DFT results

Crystal  Symmetry  Method  Remark  Energy of mixing ΔE$_{mix}$ (reference states: NaF and NaBr, both in space group Fm$\bar{3}$m) [meV atom⁻¹]
Na$_{4}$BrF$_{3}$  Pm$\bar{3}$m  MS2  doubtful: it includes the strain energy of another functional's geometry  212.0